Computed values

[DFT-r2SCAN] In5PSb4 in R3m: formation energy = -0.23 eV atom⁻¹
[DFT-HSE06] Ag2Pd2Al3 in Imm2 (remark: doubtful: it relaxed to a cell whose proportions differ from the given one's by over 8%): formation energy = -0.51 eV atom⁻¹
[DFT-HSE06] Pb5CdSe6 in C2/m: formation energy = -0.60 eV atom⁻¹
[mBEEF] Ge5Si2C in P3m1: formation energy = 0.28 eV atom⁻¹
[rev-vdW-DF2] Sc3In2Al in P4/mmm (remark: doubtful: it includes the strain energy of another functional's geometry): formation energy = -0.46 eV atom⁻¹
[PET-OMat-S (machine-learned potential)] Hg2Pb5S4Se3 in R3m: formation energy = -0.38 eV atom⁻¹
[PET-OMat-S (machine-learned potential)] Sc8SiC5 in I-4: formation energy = -0.46 eV atom⁻¹
[DFT-PBEsol] LaTi2Al4 in I4/mmm: formation energy = -0.37 eV atom⁻¹
[DFT-r2SCAN] RhCu2Al in P4mm: formation energy = -0.41 eV atom⁻¹
[DFT (LDA)] Ag2HgGeSe3Te in Cm: formation energy = -0.08 eV atom⁻¹
[DFT-HSE06] TaRh in P4/nmm: formation energy = -0.58 eV atom⁻¹
[DFT-HSE06] Na2BaP2 in I4/mmm: formation energy = -0.69 eV atom⁻¹
[WC] ScInAlN3 in P3m1 (remark: doubtful: it includes the strain energy of another functional's geometry): formation energy = -0.97 eV atom⁻¹
[DFT-HSE06] Hf3PbC in Cmcm: formation energy = -0.60 eV atom⁻¹
[SevenNet-l3i5 (machine-learned potential)] zirconium orthosilicate (ZrSiO4) in I-4m2: formation energy = -2.75 eV atom⁻¹ [experiment: ZrSiO4 (zircon, I41/amd): formation enthalpy -2023.8 kJ/mol (298 K)]
[vdW-DF2] LaYSbN2 in I4mm: formation energy = -0.91 eV atom⁻¹
[DFT-HSE06] CaAu4Ag2 in I4/mmm: formation energy = -0.33 eV atom⁻¹
[r2SCAN+rVV10] TaReS3Te in P3m1: formation energy = -0.71 eV atom⁻¹
[DFT-HSE06] AgZnAsO4 in I-4: formation energy = -1.19 eV atom⁻¹
[SevenNet-0 (machine-learned potential)] Mg2Zn5Se2Te5 in R3m: formation energy = -0.68 eV atom⁻¹
[r2SCAN+rVV10] Sc6Pd4AlIn in I4/mmm: formation energy = -0.79 eV atom⁻¹
[DFT-r2SCAN] AgLa2Y in P4mm: formation energy = -0.12 eV atom⁻¹
[DFT-PBEsol] MgHg3S4 in C2/m: formation energy = -0.41 eV atom⁻¹
[DFT-HSE06] Sc4InGaN6 in P2/m: formation energy = -1.32 eV atom⁻¹
[r2SCAN+SOC] Ag6Zn in C2/m (remark: doubtful: it includes the strain energy of another functional's geometry): formation energy = 0.00 eV atom⁻¹
[rVV10] Mg2Zn3SSe4 in Cm (remark: doubtful: it includes the strain energy of another functional's geometry): formation energy = -0.96 eV atom⁻¹
[SG4] CaGeSi in Imma: formation energy = -0.39 eV atom⁻¹
[DFT-HSE06] YZnCuSi2 in I-4m2: formation energy = -0.50 eV atom⁻¹
[vdW-DF3-opt1] Ti2NbRh3 in P4/mmm: formation energy = -0.66 eV atom⁻¹
[SOGGA11] HfTi3Rh4As4 in P-43m: formation energy = -1.10 eV atom⁻¹
[SevenNet-0 (machine-learned potential)] Pd3Ge in I4/mcm: formation energy = -0.43 eV atom⁻¹
[PET-OMat-S (machine-learned potential)] Ga4As2PSb in I-4: formation energy = -0.28 eV atom⁻¹